Relaxed structures from a DFT study of interstitial O near the interface of SiO2 on the polar faces of GaN

They can include metastable forms and reference structures, such as a clean host or a free molecule. Learned potentials proposed many of the starting structures, and made any amorphous part.

A periodic cell (Ga158H12N150O147Si66, charge -1, net moment 1 μB), relaxed in HSE06:
533
Lattice="11.0371 11.4701 0 -11.9201 11.4701 0 0.483 -0.349 25.1699" pbc="T T T"
N -9.176 8.865 0.448
N 2.304 8.862 0.438
N -3.018 7.222 0.508
N -3.465 18.688 0.521
N -6.885 11.13 0.618
N 4.594 11.128 0.611
N -2.097 4.197 0.703
N 3.225 5.744 0.722
N 0.119 6.493 0.722
N -6.065 8.028 0.693
N 5.41 8.024 0.698
N -2.541 15.668 0.707
N 5.807 16.365 0.742
N 2.783 17.22 0.717
N -0.325 17.964 0.727
N -0.769 9.578 0.825
N 1.448 11.944 0.845
N 0.566 14.954 0.85
N -5.673 16.362 0.755
N -1.212 21.048 0.837
N -1.168 1.202 0.916
N 1.01 3.48 0.859
N -3.761 10.369 0.851
N 7.719 10.365 0.857
N -10.032 11.944 0.863
N -1.609 12.675 0.908
N -4.725 13.409 0.909
N 6.756 13.409 0.9
N -7.808 14.203 0.978
N 3.669 14.205 0.962
Ga -7.404 9.363 1.227
Ga 4.072 9.362 1.223
Ga -3.465 5.449 1.264
Ga 1.882 7.074 1.268
Ga -1.223 7.75 1.257
Ga -4.278 8.562 1.33
Ga 7.196 8.56 1.338
Ga -10.452 10.102 1.33
Ga 1.029 10.101 1.315
Ga -3.908 16.915 1.278
Ga 1.439 18.546 1.271
Ga -1.668 19.22 1.265
Ga -2.504 2.447 1.444
Ga 2.764 4.006 1.445
Ga -0.356 4.752 1.368
Ga 4.998 6.214 1.381
Ga -5.163 11.598 1.401
Ga 6.316 11.598 1.393
Ga -8.202 12.366 1.368
Ga 3.277 12.367 1.353
Ga -2.945 13.916 1.444
Ga 2.322 15.48 1.431
Ga -0.8 16.223 1.37
Ga 4.558 17.687 1.371
Ga 0.561 1.716 1.51
Ga -2.024 10.903 1.493
Ga 9.452 10.902 1.504
Ga 0.122 13.187 1.497
Ga -6.04 14.668 1.54
Ga 5.438 14.67 1.521
N 1.898 7.053 3.246
N -1.229 7.785 3.241
N -7.387 9.33 3.223
N 4.092 9.326 3.216
N 1.456 18.531 3.248
N -1.673 19.258 3.249
N -0.333 4.732 3.321
N -3.42 5.507 3.251
N -6.49 6.269 3.308
N 4.987 6.265 3.318
N -4.287 8.549 3.28
N 7.188 8.545 3.287
N -10.459 10.081 3.287
N 1.02 10.078 3.275
N 6.311 11.601 3.346
N -8.242 12.37 3.343
N 3.237 12.37 3.325
N -0.778 16.206 3.322
N -3.862 16.975 3.264
N 0.581 1.687 3.426
N -2.529 2.449 3.392
N 2.767 3.986 3.374
N -2.062 10.857 3.411
N 9.415 10.856 3.424
N -5.166 11.603 3.357
N 0.14 13.16 3.413
N -2.969 13.919 3.39
N -6.05 14.671 3.45
N 5.429 14.673 3.43
N 2.325 15.462 3.36
Ga 0.119 6.532 3.903
Ga -2.973 7.271 3.937
Ga -6.062 8.061 3.924
Ga 5.411 8.059 3.93
Ga -9.13 8.827 3.934
Ga 2.35 8.822 3.924
Ga -0.742 9.551 3.943
Ga 2.776 17.254 3.943
Ga -0.323 18.005 3.905
Ga -3.416 18.74 3.946
Ga -1.193 1.18 4.031
Ga 0.999 3.484 4.002
Ga -2.106 4.251 3.965
Ga -5.162 5.008 3.977
Ga 3.216 5.779 3.952
Ga -3.838 10.326 3.981
Ga 7.632 10.325 3.98
Ga -6.933 11.089 3.97
Ga 4.543 11.087 3.955
Ga -10.01 11.857 3.973
Ga 1.469 11.857 3.957
Ga -1.633 12.65 4.023
Ga -4.724 13.382 4.026
Ga 6.746 13.38 4.013
Ga -7.835 14.159 4.013
Ga 3.644 14.162 3.99
Ga 0.559 14.957 3.991
Ga -2.547 15.717 3.974
Ga -5.605 16.477 3.992
Ga -1.18 21.021 3.954
N 1 3.465 5.93
N -2.108 4.249 5.911
N -5.172 5.007 5.92
N 3.232 5.763 5.894
N 0.127 6.524 5.87
N -2.974 7.279 5.895
N -6.047 8.06 5.891
N 5.425 8.054 5.898
N -9.125 8.838 5.891
N 2.357 8.823 5.877
N -0.741 9.559 5.889
N -3.834 10.331 5.933
N 7.632 10.326 5.931
N -6.927 11.096 5.929
N 4.548 11.09 5.908
N -10.024 11.856 5.922
N 1.453 11.855 5.903
N 6.731 13.387 5.945
N 3.641 14.172 5.928
N 0.559 14.945 5.915
N -2.55 15.712 5.922
N -5.613 16.476 5.936
N 2.792 17.247 5.882
N -0.315 18.004 5.87
N -3.416 18.749 5.905
N -1.174 21.034 5.903
N -1.634 12.637 5.96
N 9.844 12.638 5.973
N -4.733 13.392 5.96
N -7.836 14.167 5.959
Ga -0.331 4.734 6.531
Ga 1.907 7.037 6.499
Ga -1.209 7.792 6.534
Ga 1.014 10.072 6.541
Ga 9.41 10.823 6.55
Ga 3.217 12.371 6.53
Ga 0.149 13.152 6.549
Ga 8.495 13.926 6.538
Ga 2.32 15.472 6.537
Ga -0.772 16.212 6.524
Ga 1.467 18.516 6.499
Ga -1.651 19.267 6.539
Ga 0.595 1.675 6.57
Ga 2.753 3.996 6.56
Ga -3.425 5.513 6.592
Ga -6.488 6.28 6.565
Ga 4.985 6.276 6.578
Ga 7.186 8.549 6.577
Ga -4.284 8.554 6.573
Ga -7.362 9.315 6.575
Ga 4.112 9.319 6.575
Ga -2.055 10.833 6.566
Ga -5.156 11.604 6.577
Ga 6.305 11.601 6.576
Ga -8.266 12.366 6.559
Ga -2.965 13.916 6.569
Ga -6.053 14.689 6.569
Ga 5.415 14.692 6.555
Ga -3.862 16.979 6.604
Ga 0.574 21.555 6.577
N 1.93 7.029 8.421
N 1.488 18.524 8.422
N 0.607 1.664 8.523
N 2.724 4.001 8.497
N -0.337 4.706 8.47
N -6.475 6.282 8.521
N 4.993 6.271 8.538
N -1.217 7.787 8.48
N -4.271 8.562 8.533
N 7.195 8.553 8.539
N -7.345 9.316 8.545
N 4.127 9.323 8.546
N 1.012 10.059 8.49
N -2.028 10.829 8.517
N 9.426 10.811 8.496
N -5.146 11.609 8.527
N 6.307 11.605 8.529
N -8.275 12.37 8.505
N 3.211 12.379 8.461
N 0.17 13.157 8.488
N -2.968 13.904 8.502
N 8.478 13.922 8.461
N -6.06 14.693 8.514
N 5.402 14.7 8.496
N 2.301 15.494 8.463
N -0.783 16.202 8.457
N -1.662 19.274 8.488
N -3.445 5.507 8.551
N -3.88 16.972 8.566
N 0.573 21.562 8.55
Ga 0.159 6.513 8.996
Ga 9.824 12.642 9.012
Ga -0.281 18 8.995
Ga -2.108 4.218 9.128
Ga 2.332 8.785 9.12
Ga -6.923 11.134 9.12
Ga 1.467 11.845 9.119
Ga -1.6 12.644 9.105
Ga 6.718 13.417 9.127
Ga -7.86 14.194 9.063
Ga 3.604 14.191 9.068
Ga 0.557 14.957 9.139
Ga -2.534 15.682 9.146
Ga 1.897 20.269 9.141
Ga 0.978 3.455 9.186
Ga 3.218 5.766 9.175
Ga -2.966 7.281 9.2
Ga -6.006 8.029 9.207
Ga 5.454 8.031 9.212
Ga -0.724 9.534 9.202
Ga -3.791 10.344 9.18
Ga 7.661 10.343 9.17
Ga 4.52 11.15 9.158
Ga -10.01 11.863 9.229
Ga -4.735 13.411 9.153
Ga -5.651 16.454 9.249
Ga 5.822 16.453 9.239
Ga 2.785 17.252 9.155
Ga -3.409 18.752 9.203
Ga -1.177 21.016 9.206
N 0.222 6.495 10.861
N 9.791 12.652 10.886
N -7.916 14.222 10.945
N 3.536 14.22 10.942
N -0.22 18.018 10.859
N 1.457 11.722 11.049
N -1.556 12.66 11.011
N -2.124 4.2 11.065
N 3.236 5.745 11.095
N -9.097 8.817 11.088
N 2.376 8.753 11.055
N -3.726 10.372 11.114
N 7.722 10.375 11.114
N -6.937 11.157 11.088
N 4.481 11.179 11.144
N -4.76 13.417 11.099
N 6.684 13.425 11.065
N 0.504 14.976 11.103
N -2.547 15.66 11.085
N 2.805 17.271 11.065
N 0.902 3.418 11.206
N -2.973 7.262 11.176
N -5.982 8.06 11.225
N 5.471 8.059 11.228
N -0.693 9.44 11.207
N 5.775 16.425 11.246
N -3.414 18.739 11.18
N -1.14 20.963 11.24
N -9.988 11.873 11.286
N -5.697 16.424 11.26
Ga -7.336 9.35 11.465
Ga 4.103 9.357 11.467
Ga -0.376 4.828 11.603
Ga -1.129 7.581 11.65
Ga -0.792 16.322 11.576
Ga 0.433 1.566 11.697
Ga -1.921 10.874 11.73
Ga 9.523 10.911 11.667
Ga -5.107 11.621 11.717
Ga 6.313 11.64 11.696
Ga -8.164 12.511 11.725
Ga 0.214 13.118 11.672
Ga -2.939 13.853 11.714
Ga 8.471 13.879 11.654
Ga -6.179 14.578 11.721
Ga 5.266 14.581 11.715
Ga -1.576 19.071 11.665
Ga 2.725 3.985 11.783
Ga -3.463 5.444 11.77
Ga 1.898 6.981 11.768
Ga 2.292 15.492 11.761
Ga -3.888 16.908 11.772
Ga 1.465 18.476 11.763
Ga -4.196 8.63 11.897
Ga 7.259 8.625 11.88
Ga 1.083 9.994 11.859
Ga 3.172 12.56 11.852
Ga 0.646 21.5 11.915
Ga 4.911 6.27 11.96
Ga 4.474 17.743 11.95
O 1.626 12.935 12.967
O -0.842 6.022 13.06
O -1.284 17.498 13.051
O 10.522 11.809 13.172
O -7.038 13.506 13.202
O 4.529 13.591 13.209
H 2.729 3.91 13.312
H 1.696 6.894 13.283
H 2.308 15.57 13.289
H 1.248 18.403 13.276
O -5.393 11.188 13.421
O 6.219 11.333 13.441
O -1.254 11.378 13.369
O -3.041 13.346 13.448
O 8.52 13.476 13.421
O -3.286 5.307 13.561
O 1.54 9.707 13.589
O -3.727 16.76 13.562
O -4.061 8.939 13.697
O 7.401 8.957 13.671
O 0.963 21.18 13.666
O 4.772 6.395 13.788
O 4.324 17.849 13.778
Si -1.87 5.573 14.249
Si 9.39 12.406 14.241
Si -2.299 17.011 14.237
Si -2.229 12.257 14.325
Si -4.523 10.306 14.447
Si 7.079 10.376 14.39
O 8.51 11.128 14.732
Si -6.973 13.859 14.808
Si 4.535 13.924 14.806
O -8.317 8.084 14.928
Si 2.374 9.479 14.926
O -5.878 15.072 14.893
O 5.64 15.12 14.925
O -1.772 15.665 14.932
O -1.342 4.253 14.995
O 3.115 8.042 14.987
Si -9.161 9.462 14.952
O 3.56 10.594 14.965
O -8.073 10.673 15.006
O -3.254 11.179 14.992
Si 3.915 6.652 15.133
Si 3.465 18.129 15.116
O 2.824 5.445 15.323
O -1.857 6.817 15.288
O -8.423 14.343 15.334
O 3.088 14.423 15.321
O 2.329 16.965 15.32
O -2.292 18.241 15.293
O -1.367 13.081 15.436
O -0.898 1.677 15.466
O 0.975 3.485 15.698
O -5.556 10.108 15.695
O 6.117 10.261 15.703
O -6.513 12.62 15.726
O 4.958 12.669 15.725
O 0.53 14.919 15.684
Si -0.591 3.195 15.948
Si 2.491 3.99 15.934
Si -1.038 14.597 15.899
Si 2.028 15.486 15.912
Si -6.839 11.048 15.989
Si 4.739 11.079 15.962
O -4.556 17.269 16.046
O -4.101 5.822 16.063
Si -5.153 15.746 16.177
Si 6.348 15.77 16.214
O 1.468 9.606 16.25
O 1.021 20.953 16.309
Si -3.405 18.371 16.442
O -6.705 6.736 16.531
O 4.783 6.739 16.546
Si -2.956 6.926 16.453
O -3.312 8.494 16.678
O 8.174 8.479 16.657
O -4.031 14.725 16.711
O 7.472 14.747 16.744
O -1.028 9.883 16.864
O -1.461 21.322 16.891
O -6.3 15.872 17.319
O -1.583 14.755 17.442
O 5.201 15.891 17.356
O -1.121 3.322 17.493
O 2.631 4.078 17.52
Si -2.5 9.64 17.499
Si 0.459 9.606 17.479
Si 8.978 9.614 17.503
O -7.3 10.817 17.52
O 4.254 10.801 17.482
O 2.163 15.59 17.5
Si 0.01 21.03 17.53
O -3.448 10.926 17.723
O 8.076 10.943 17.7
Si 5.265 5.893 17.864
O -2.362 6.453 17.881
Si 4.824 17.388 17.863
O -2.814 17.911 17.874
Si -3.101 14.628 18.039
Si -2.647 3.183 18.078
O 0.517 8.178 18.273
O 0.041 19.623 18.349
O -10.586 10.775 18.529
O 0.883 10.799 18.511
O -4.882 6.418 18.701
O 6.597 6.381 18.702
O -3.366 13.256 18.835
Si 2.729 4.845 18.916
O 4.058 5.778 18.928
O 8.14 13.265 18.852
Si 2.296 16.324 18.908
O 3.609 17.281 18.918
O -2.12 9.191 19.018
O 9.317 9.154 19.023
Si -7.077 11.291 19.046
Si 4.431 11.284 19.012
Si -3.948 11.765 19.023
Si 7.555 11.77 19.008
O -3.109 4.349 19.117
Si -3.347 5.957 19.071
O -3.547 15.794 19.086
Si -3.786 17.398 19.065
O 1.446 5.802 19.163
O -5.536 11.736 19.192
O 5.967 11.746 19.169
O 1.006 17.253 19.213
O -7.958 12.628 19.306
O 3.538 12.614 19.264
Si 0.979 7.3 19.558
Si 0.534 18.744 19.617
O 2.456 15.109 19.94
O 2.842 3.644 19.973
O -7.484 10.043 20.024
O 4.013 10.042 19.995
Si 0.737 11.322 20.042
Si -10.752 11.303 20.059
O 2.261 8.031 20.212
O 1.617 1.37 20.3
O 1.202 12.854 20.28
Si -8.834 13.56 20.306
Si 2.679 13.554 20.273
O 1.816 19.488 20.258
Si -2.058 10.102 20.36
Si 9.402 10.071 20.361
O -3.347 11.068 20.364
O 8.128 11.055 20.353
O -2.885 6.619 20.461
O -0.799 11.105 20.47
O 10.667 11.065 20.465
O -3.32 18.047 20.461
O -0.254 7.134 20.621
O -0.695 18.57 20.68
Si -8.633 9.355 20.949
Si 2.855 9.36 20.917
O 1.657 10.437 21.025
O -9.837 10.428 21.054
Si -1.709 7.364 21.287
Si -2.164 18.805 21.303
O -1.99 8.949 21.475
O -2.456 20.39 21.477
O 3.519 13.65 21.648
O -7.995 13.661 21.682
O 4.912 11.514 22.349
O 3.234 8.915 22.44
O -6.578 11.524 22.353
O -8.246 8.927 22.473
O -1.821 6.766 22.816
Si -7.105 12.959 22.813
Si 4.388 12.953 22.797
O -2.279 18.218 22.833
O -5.752 8.973 23.421
O 5.721 8.966 23.424
O 4.935 4.508 23.5
O -0.418 4.607 23.546
O 1.133 7.65 23.519
O 4.49 15.973 23.498
O 0.684 19.125 23.534
O -1.684 2.241 23.62
O -3.111 4.417 23.637
O 2.337 5.048 23.57
O -5.896 13.729 23.575
O -2.129 13.715 23.621
O 5.593 13.728 23.561
O -3.556 15.888 23.647
O -0.859 16.076 23.554
O 1.896 16.529 23.564
O -4.5 6.579 23.658
O 6.97 6.572 23.668
O 0.679 12.651 23.738
O 1.121 1.186 23.753
O 4.269 6.928 23.819
O -3.161 8.649 23.833
O 8.314 8.641 23.843
Si 2.305 8.699 23.773
Ga -5.878 10.713 23.792
O -1.574 10.663 23.839
Ga 5.605 10.707 23.791
O 9.908 10.656 23.844
O -4.134 11.234 23.821
O 7.35 11.225 23.823
O 3.839 18.399 23.814
Si 1.853 20.175 23.796
Ga 0.773 5.901 23.933
Si -2.946 7.066 23.938
O -9.822 10.207 23.888
O 1.675 10.204 23.867
O 3.254 12.522 23.943
Ga 0.329 17.374 23.938
Si -1.682 3.778 24.05
O -8.226 12.515 23.966
Ga -5.316 15.484 23.974
Ga 6.165 15.485 23.961
Si -3.399 18.527 23.954
Ga -0.624 0.897 24.114
Si 3.783 5.395 24.098
Si -5.737 7.572 24.095
Si 5.734 7.567 24.101
Ga -1.065 12.372 24.106
Si -2.126 15.25 24.055
Si 3.344 16.87 24.092
Si -3.037 10.179 24.255
Si 8.445 10.171 24.262
Si -9.606 11.753 24.278
Si 1.878 11.753 24.259
H 1.504 3.073 25.008
H -0.343 9.348 24.98
H 7.214 13.022 25.046
H 1.056 14.552 24.999
H -0.784 20.821 24.992
H -4.272 13.022 25.055
H -7.242 13.868 25.135
H 4.231 13.871 25.118
